Computed values

monoclinic HfO2(001) after amination, bearing bridging NH2 at 3.8 nm⁻² and bridging OH at 3.8 nm⁻², band of the Hf-N stretch of NH bonded to two Hf and Mo (mixed with the antisymmetric Hf-O stretch of OH bonded to two Hf; bend of OH bonded to two Hf and Mo; one mode per cell) at the reacting site after the step N-H* + MoO2Cl2 → N-MoO2Cl* + HCl, cell area 1.1 nm² by PBEsol (remark: such values missed their lab check in r2SCAN+rVV10; the product may have lower forms; less sure, as it couples to atoms that were held) -> harmonic wavenumber 600 1/cm
wurtzite GaN (space group P6_3mc), pair made of a Si substitutional on Ga and a Mg substitutional on Ga, charge 0, C1 symmetry, local vibrational mode: the 7th highest of 9, in a phonon gap by r2SCAN (remark: its lab check passed, but had no case like this) -> harmonic wavenumber 416 1/cm, harmonic wavenumber for ²⁸Si → ³⁰Si isotopic substitution at the Si atom of the defect 411 1/cm, harmonic wavenumber (²⁶Mg in place of ²⁴Mg at a nearby Mg) 412 cm-1
zinc-blende InP, pair made of a Si substitutional on In and a Be substitutional on In, charge 0, Cs symmetry, local vibrational mode: the 11th highest of 12 found about its light atoms, in a phonon gap by r2SCAN (remark: its lab check passed, but had no case like this; further local modes may be missing; the cell may be too small) -> harmonic wavenumber 206 1/cm, harmonic wavenumber for ²⁸Si → ³⁰Si isotopic substitution at the Si atom of the defect 204 1/cm
α-Al2O3(0001) (hydroxylated, bridging OH: 15.3 nm⁻²), gain peak (mostly the O-H stretch of weakly hydrogen-bonded OH bonded to two Al; the lower in wavenumber of 2 such) in the infrared difference spectrum (after less before, reacting groups only, field normal to the surface, 20 cm-1 line width) of the step Ru(chd)(CO)3 → Ru(chd)(CO)2* + CO (chd = 1,3-cyclohexadiene), cell area 1.4 nm² by r²SCAN+rVV10 (remark: such values missed their lab check in r2SCAN+rVV10; the product may have lower forms) -> harmonic wavenumber 3760 1/cm
4H-CSi (space group P6_3mc), pair made of F in an interstitial position and a Be substitutional on Si, 4H polytype, charge -1, C1 symmetry, local vibrational mode: the highest of 5, mainly a stretch of C-F by RPBE at r²SCAN's lattice (remark: may lie within the host's longitudinal optical band) -> harmonic wavenumber 951 1/cm
α-cristobalite SiO2(101) with a single-silanol density of 4.9 nm⁻², band of the O-H stretch of hydrogen-bonded OH bonded to Si (2 modes per cell) at the reacting site after the step Hf-O-H* + SiH(NMe2)3 → Hf-O-SiH(NMe2)2* + HNMe2 (earlier: HfCl4 binds at O-H and loses Cl as HCl, then H2O replaces the grafted group's Cl with OH, releasing HCl (three times)), cell area 1.6 nm² by PBEsol (remark: such values missed their lab check in r2SCAN+rVV10; the product may have lower forms) -> intensity-weighted band centre (harmonic) 2969 1/cm
amorphous InGaZnO4 with 6.9 OH per nm², band of the bend of OH bonded to Ga (the lower in wavenumber of 2 such; one mode per cell) at the reacting site before the step O-ZrCl3* + H2O → O-ZrCl2(OH)* + HCl (earlier: ZrCl4 binds at O-H and loses Cl as HCl), 1.2 nm² cell by PBEsol (remark: such values missed their lab check in r2SCAN+rVV10; one small patch, and a learned potential made the glass; other bonds also changed, which the equation doesn't show) -> harmonic wavenumber 836 1/cm
Si0.5Ge0.5(100), dimers OH-terminated on Si and H-terminated on Ge, alternating sides along the row, band of the Si-O stretch of OH bonded to Si (mixed with the bend of OH bonded to Si; motion of the slab's own bonds; the higher in wavenumber of 2 such; 2 modes per cell) at the reacting site before the step O-H* + SiMe3(NMe2) → O-SiMe3* + HNMe2, cell area 1.2 nm² by r²SCAN+rVV10 (remark: one random arrangement of the alloy) -> intensity-weighted band centre (harmonic) 886 1/cm
Si(110) slab with H atoms on the remaining surface sites, band of the Si-H stretch of SiH2 bonded to Ge and Si (2 modes per cell) at the reacting site after the step Si2H6(g) → Si2H5* + H* (at two bonded surface atoms (bare Si and bare Ge)), cell area 1.3 nm² by rev-vdW-DF2 (remark: the product may have lower forms) -> intensity-weighted band centre (harmonic) 2101 1/cm
wurtzite AlN, pair made of H in an interstitial position and a Ge substitutional on Al, charge 0, Cs symmetry, local vibrational mode: the 2nd highest of 3 by PBEsol at r²SCAN's lattice -> harmonic wavenumber 1558 1/cm
W(110)-(2×1)-O surface, 0.5 ML O in threefold hollows, band of the C-H stretch of CH3 bonded to N (mixed with the symmetric C-H stretch of CH3 bonded to Si; the higher in wavenumber of 2 such; one mode per cell) at the reacting site after the step SiMe3(NMe2) → SiMe3* + NMe2*, cell area 1.1 nm² by PBEsol (remark: such values missed their lab check in r2SCAN+rVV10; the product may have lower forms) -> harmonic wavenumber 2925 1/cm
Ru(0001), with a quarter layer of O in hcp hollows (2×2), band of the C-H stretch of CH3 bonded to N (the 2nd highest in wavenumber of 3 such; one mode per cell) at the reacting site after the step Ti(NMe2)4 → Ti(NMe2)3* + NMe2*, 1.0 nm² cell by PBEsol (remark: such values missed their lab check in r2SCAN+rVV10; the product may have lower forms) -> harmonic wavenumber 2582 1/cm
β-Si3N4(0001) with NH2 and NH coverages of 6.0 and 6.0 nm⁻², band of the antisymmetric N-H stretch of NH2 bonded to Si (one mode per cell) at the reacting site after the step N-H* + Hf(NEtMe)4 → N-Hf(NEtMe)3* + HNEtMe, cell area 1.5 nm² by r²SCAN+rVV10 (remark: such values missed their lab check in r2SCAN+rVV10; the product may have lower forms) -> harmonic wavenumber 3569 1/cm, anharmonic vibrational frequency in the Morse approximation 3410 1/cm, harmonic wavenumber with deuterium substituted for hydrogen 2628 1/cm
ordered Hf0.5Zr0.5O2 (space group Pc), pair made of H in an interstitial position and a Ti substitutional on Hf, polar orthorhombic phase, Hf and Zr in alternate (001) planes, charge -3, C1 symmetry, local vibrational mode: the 3rd highest of 3 by HSE06 at r²SCAN's lattice -> harmonic wavenumber 1077 1/cm
clean Mo(110) surface, band of the antisymmetric Mo-N stretch of N bonded to two C and two Mo (mixed with the skeletal bend at N bonded to two C and two Mo; one mode per cell) at the reacting site before the step NMe2* + H* → HNMe2 (earlier: HNMe2 dissociates at a bond to H), cell area 1.1 nm² by rev-vdW-DF2 (remark: such values missed their lab check in r2SCAN+rVV10) -> harmonic wavenumber 397 1/cm
hydroxylated hexagonal La2O3(0001) surface with 10.0 OH/nm², band of the O-H stretch of weakly hydrogen-bonded OH bonded to three La (the lower in wavenumber of 2 such; one mode per cell) at the reacting site before the step O-HfCl3* + H2O → O-HfCl2(OH)* + HCl (earlier: HfCl4 binds at O-H and loses Cl as HCl), cell area 1.2 nm² by r²SCAN+rVV10 (remark: such values missed their lab check in r2SCAN+rVV10; one of several forms of this termination) -> harmonic wavenumber 3677 1/cm, harmonic wavenumber with deuterium substituted for hydrogen 2677 1/cm
zinc-blende CdTe (space group F-43m), pair made of a Te monovacancy and a P substitutional on Te, charge +1, Cs symmetry, local vibrational mode: the 3rd highest of 4 found about its light atoms, mainly a stretch of Cd-P by r2SCAN -> harmonic wavenumber 279 1/cm, ω_harm (64-site cell, 1 k-point) 278 1/cm
cubic AlAs, pair made of H in an interstitial position and an As monovacancy, charge +2, C3v symmetry, local vibrational mode: the highest of 3, mainly a stretch of Al-H by HSE06 at r²SCAN's lattice -> ω_harm (64-site cell, 1 k-point) 1539 1/cm
2H-WS2 (space group P63/mmc), C on S's site next to a vacancy of W, 2H polytype, at the measured lattice, charge 0, C1 symmetry, local vibrational mode: the 6th highest of 6, mostly of atoms other than the defect's C, in a phonon gap by r2SCAN (remark: its lab check passed, but had no case like this) -> harmonic wavenumber 257 1/cm, vibrational frequency in the harmonic approximation with the defect's C labelled as ¹³C rather than ¹²C 256 1/cm
clean Si0.75Ge0.25(001)-2×1, band of the Si-Si stretch of SiH bonded to two Cl and Si (mixed with the symmetric Si-Cl stretch of Cl bonded to Si; motion of the slab's own bonds; one mode per cell) at the reacting site after the step SiH2Cl2(g) → SiHCl2* + H* (at the two atoms of one dimer (bare Si and bare Si)), cell area 2.4 nm² by r²SCAN+rVV10 (remark: the product may have lower forms) -> harmonic wavenumber 448 1/cm